First-principles data

crystal	system	functional	remark	result
Si(110) surface covered with adsorbed hydrogen	reaction GeH3(g) + H* → GeH4(g) (abstraction by a radical) at a surface Si atom, lateral cell area of 1.25 nm²	HSE06-D3(BJ)//r²SCAN+rVV10 with a CCSD(T) cluster correction	r2SCAN+rVV10 missed its lab check on barriers; no saddle was found	Ea,overall incl. desorption (largest energy increase from any state to a later one) 0.21 eV
a Ge dangling bond (backed by two Ge and one O) near the interface of HfO2 on Ge(001)	0.4 Å into the Ge from interface 2, the lower (001) face of Ge against HfO2, total charge 0, reaction: Ge• + H2 → Ge-H + H	DFT-r2SCAN	one path at one site in one model; the released atom ends up bonded, not free; not checked against measurements	ΔE of reaction, isolated reactants to isolated products 1.62 eV
bare (111)-oriented iridium surface	surface Ir atom (bonded to 9 Ir, and to C and Al of the adsorbate; 0.2 Å above the adsorbate-free surface's top heavy atom) beside intact adsorbed AlMeCl2, adsorbed at a surface density of 0.98 × 10¹⁴ per cm²	r²SCAN+rVV10	-	Ir-Ir bond length (min) 2.69 Å; longest Ir–Ir bond length 2.84 Å; bond length between surface Ir and adsorbate C 2.18 Å; bond length between surface Ir and adsorbate Al 2.54 Å
F atom loss from gas-phase AlFBr2⁻ to give AlBr2⁻	-	ωB97M-V//ωB97X-D3(BJ)	not checked against measurements	fragmentation energy at 0 K 5.23 eV
shorted ferroelectric capacitor with P4mm PbTiO3(001) meeting the terminal Ni plane of NiAl(001) at both interfaces	17 cation planes with PbO outermost, NiAl (structure type CsCl) strained to the film's in-plane cell, sharp-interface monodomain model, planes indexed across the film from the tail to the head of P	r²SCAN+rVV10	not checked against measurements	average atoms-in-molecules (AIM) charge per cation in cation layer 7 1.43 e; average atoms-in-molecules (AIM) charge per cation in cation layer 8 2.29 e; average atoms-in-molecules (AIM) charge per cation in cation layer 9 1.43 e; average atoms-in-molecules (AIM) charge per cation in cation layer 10 2.29 e; average atoms-in-molecules (AIM) charge per cation in cation layer 11 1.43 e; average atoms-in-molecules (AIM) charge per cation in cation layer 12 2.30 e
gas-phase dissociative ionization e⁻ + Ru(cod)(CO) → Ru(cod) + CO⁺ + 2 e⁻	cod: 1,5-cyclooctadiene	ωB97M-V//ωB97X-D3(BJ)	not checked against measurements	minimum energy thermochemically required for the reaction at 0 K 15.71 eV
Pca2₁ Hf0.5Zr0.5O2 with 6.25% Ce on the cation sites	biaxially strained (-3%) (001) film, single Hf15Zr15Ce2O64 SQS, coherent polarization reversal by exchange of the polar and nonpolar spacer layers	DFT-PBEsol	not checked against measurements	activation barrier for ferroelectric switching 45.8 meV per formula unit; energy difference between the reversed and initial states at fixed dopant positions -0.6 meV per formula unit; Ps = ΔP/2 along the c axis 60.3 μC cm⁻²
amorphous oxide with a metal composition of In:Ga:Zn = 2:2:1	O atom (bonded to 3 In and 1 Zn at 2.00 to 2.37 Å), quenched sample no. 7, free of defects	DFT-r2SCAN	such values missed their lab check; a learned potential made the glass	¹⁷O quadrupole coupling constant (C_Q) -1.50 MHz; asymmetry parameter η of the electric field gradient tensor 0.26